First-principles data

Task: estimate the PET-MAD-S 1.6+D3(BJ) (machine-learned potential) result for a sheet of CdCl2 [R-3m] (2 layers).
Answer: cleavage energy 0.23 J/m²